Simulation summary

formula	space group	theory	Drude plasma energy ħΩ_p [eV]	root mean square (RMS) electron velocity on the Fermi surface [×10⁵ m/s]	ρλ [×10⁻¹⁶ Ω m²]
ScRhCuAl	F-43m, no. 216	DFT-r2SCAN	5.58	5.80	9.43